DFT results

r²SCAN on r²SCAN+rVV10 geometries predicts that N(O) substitutional point defect at the 180° domain wall with (110) wall plane in FE orthorhombic Pca2_1 Hf0.5Zr0.5O2 (with the tetragonal pattern reversed and the polar layers in register, cations ordered in planes that alternate along c, charge -1, defect at (0.25, 0.75, 0.25) of the non-polar parent's cell, 3-fold O site, one defect per 74 Å² of wall, wall moving with oxygen crossing the cation plane) (remark: not checked against measurements; depends on the cell's width) has a barrier for the same area of wall without the defect of 0.262 eV.
HSE06 on r²SCAN+rVV10 geometries gives a vacancy of O at the 180° domain wall on (100) in polar orthorhombic (Pca21) HfO2 (with the tetragonal pattern reversed and the polar layers in register, charge +2, defect at (0.25, 0.25, 0.25) of the non-polar parent's cell, 4-fold O site, one defect per 51 Å² of wall, wall moving with oxygen crossing the cation plane) (remark: not checked against measurements) a barrier for the same area of wall without the defect of 0.097 eV.
HSE06 on r²SCAN+rVV10 geometries gives Ta(Hf) substitutional point defect at the 180° domain wall with (010) wall plane in FE orthorhombic Pca2_1 HfO2 (tetragonal order parameter of opposite sign on the two sides, polar layers in registry, local Pbca stacking, charge q = +1, defect at (0, 0, 0) referred to the nonpolar parent cell, 53 Å² of wall per defect, wall moves by O shifting across the cation plane) (remark: not checked against measurements) a barrier for the same area of wall without the defect of 0.930 eV.
PBEsol on r²SCAN+rVV10 geometries gives an interstitial proton attached to O at the 180° domain wall lying in the (010) plane of the polar o-phase (Pca2₁) of ZrO2 (opposite tetragonal-mode signs in the two domains, no polar-layer offset (locally Pbca), q = +1, defect at nonpolar parent coordinates (0.25, 0.75, 0.25), 3-coordinate O site, 54 Å² of DW per defect, DW motion with O crossing the cation plane) (remark: not checked against measurements) a barrier for the same area of wall without the defect of 0.650 eV.
PBEsol on r²SCAN+rVV10 geometries gives paired Y_Zr and V_O at the 180° DW on (010) in o-ZrO2 (Pca2_1) (same tetragonal distortion in both domains, no polar-layer offset, q = +1, complex at nonpolar parent coordinates (0, 0, 0) and (-0.25, -0.25, 0.25), 3-coordinate O site, 54 Å² of DW per complex, DW motion without O leaving its cation tetrahedron) (remark: not checked against measurements) a barrier for the same area of wall without the defect of 0.098 eV.
r²SCAN+rVV10 predicts that Zr in place of Hf at the 180° domain wall on (100) in polar orthorhombic (Pca21) HfO2 (with the tetragonal pattern kept and the polar layers in register, charge 0, defect at (0, 0, 0) of the non-polar parent's cell, one defect per 51 Å² of wall, wall moving with oxygen staying in its cation tetrahedron) (remark: not checked against measurements; depends on the cell's width) has a barrier for the same area of wall without the defect of 0.308 eV.
r²SCAN+rVV10 gives F(O) substitutional point defect at the 180° domain wall with (100) wall plane in FE orthorhombic Pca2_1 Hf0.5Zr0.5O2 (with the tetragonal pattern reversed and the polar layers in register, cations ordered in planes that alternate along c, charge +1, defect at (0.25, 0.75, 0.25) of the non-polar parent's cell, 3-fold O site, one defect per 51 Å² of wall, wall moving with oxygen crossing the cation plane) (remark: not checked against measurements) a barrier for the same area of wall without the defect of 0.112 eV.
PBEsol on r²SCAN+rVV10 geometries predicts that Y in place of Hf paired with a vacancy of O at the 180° domain wall on (010) in polar orthorhombic (Pca21) HfO2 (with the tetragonal pattern kept and the polar layers in register, charge +1, defect at (0, 0, 0) and (-0.25, -0.25, -0.25) of the non-polar parent's cell, 3-fold O site, one defect per 53 Å² of wall, wall moving with oxygen staying in its cation tetrahedron) (remark: not checked against measurements) has a barrier for the same area of wall without the defect of 0.234 eV.
HSE06 on r²SCAN+rVV10 geometries gives an interstitial proton attached to O at the 180° domain wall lying in the (010) plane of the polar o-phase (Pca2₁) of Hf0.5Zr0.5O2 (with tetragonal displacements inverted across the wall and no slip of the polar layers, giving local Pbca order, alternating cation planes normal to c, charge state +1, 3-fold coordinated oxygen site at (0.25, 0.75, 0.25) in reduced coordinates of the nonpolar parent, 53 Å² of wall per defect, wall motion taking oxygen across the cation plane) (remark: not checked against measurements) a barrier for the same area of wall without the defect of 0.849 eV.
r²SCAN+rVV10 gives the 180° (11-20) domain wall in wurtzite AlN containing a V_Al–O_N defect complex (armchair polarity inversion boundary, defect pair with q = -2 at (0.333, 0.667, 0) and (-0.333, 0.333, 0) in nonpolar parent coordinates, areal pair density 1/(107 Å²), migrating boundary held planar) (remark: not checked against measurements) a barrier for the same area of wall without the defect of 2.042 eV.
r²SCAN on r²SCAN+rVV10 geometries predicts that paired La_Hf and V_O at the 180° DW on (100) in o-Hf0.5Zr0.5O2 (Pca2_1) (tetragonal pattern preserved, polar layers aligned, layered cation ordering along c, charge state +1, defect at (0, 0, 0) and (0.25, -0.25, 0.25) in the nonpolar parent cell, 3-fold coordinated O site, one defect per 51 Å² of wall area, wall motion with O remaining inside its cation tetrahedron) (remark: not checked against measurements; depends on the cell's width) has a barrier for the same area of wall without the defect of 0.292 eV.
r²SCAN+rVV10 gives Fe in place of Ti paired with a vacancy of O at the head-to-tail 90° domain wall on (101) in tetragonal PbTiO3 (charge +1, defect at (0.5, 0.5, 0.5) and (0.5, 0.5, 1) of the non-polar parent's cell, one defect per 89 Å² of wall) (remark: not checked against measurements; a lower bound) a barrier for the same area of wall without the defect of 0.043 eV.
LDA on r²SCAN+rVV10 geometries predicts that Si(Hf) substitutional point defect at the 180° domain wall with (010) wall plane in FE orthorhombic Pca2_1 Hf0.5Zr0.5O2 (tetragonal pattern unchanged across the wall, polar layers unshifted, cations ordered in alternating planes ⊥ c, charge q = 0, defect position (0, 0, 0) in nonpolar parent-cell coordinates, wall area 53 Å²/defect, non-crossing wall motion (each O stays in its own cation tetrahedron)) (remark: not checked against measurements) has a barrier for the same area of wall without the defect of 0.080 eV.
PBEsol on r²SCAN+rVV10 geometries gives the N_O point defect in R3c LiNbO3, located at the 180° domain wall with wall plane (11-20) (for the Y wall, with a charge--1 defect at (0.875, 0.25, 0.625) in rhombohedral coordinates of the non-polar parent and a wall defect density of 1 per 82 Å²) (remark: not checked against measurements) a barrier for the same area of wall without the defect of 0.172 eV.
r²SCAN+rVV10 predicts that Al(Zr) substitutional point defect at the 180° domain wall with (100) wall plane in FE orthorhombic Pca2_1 ZrO2 (with the tetragonal pattern reversed and the polar layers in register, charge -1, defect at (0, 0, 0) of the non-polar parent's cell, one defect per 51 Å² of wall, wall moving with oxygen crossing the cation plane) (remark: not checked against measurements) has a barrier for the same area of wall without the defect of 0.077 eV.
HSE06 on r²SCAN+rVV10 geometries predicts that N(O) substitutional point defect at the 180° domain wall with (010) wall plane in FE orthorhombic Pca2_1 ZrO2 (opposite tetragonal-mode signs in the two domains, no polar-layer offset (locally Pbca), q = -1, defect at nonpolar parent coordinates (0.25, 0.75, 0.25), 3-coordinate O site, 54 Å² of DW per defect, DW motion with O crossing the cation plane) (remark: not checked against measurements) has a barrier for the same area of wall without the defect of 0.768 eV.